* monoclinic Si₃CO₈ [C2]: HSE06 mean atomic volume 14.1 Å3/atom
* Ag7Al [Fmmm]: rev-vdW-DF2 density of states N(E) averaged over approximately EF ± 0.2 eV 0.282 states/eV per atom
* hexagonal VSn [P6/mmm], (10-10)-plane biaxial strain: +1%: r2SCAN cell parameter along the c axis 4.669 Å, density 7.038 g/cm^3, average nearest-neighbour interatomic distance 2.747 Å, shortest V–X distance (X in the first shell) 2.714 Å, longest center-to-vertex distance in the V coordination polyhedron 2.816 Å, out-of-plane strain normal to (10-10) -0.610 %
* GeS2 [I-42d]: r2SCAN (remark: doubtful) hole eff. mass (directional harmonic avg.) 0.665 m_0
* monoclinic FeCoPdNi [P2/m]: SevenNet-l3i5 (machine-learned potential) ΔHf 0.04 eV/atom
* InLaGe2O7 [C2/m]: PBEsol calculated Eg 2.74 eV
* orthorhombic CaFeSn₂ [Cmcm]: LDA total magnetic moment per atom 0.00 Bohr magnetons per atom
* rhombohedral HfTa₂AlC₃ [R3m]: r2SCAN density of states N(E) averaged over approximately EF ± 0.2 eV 0.509 states/eV per atom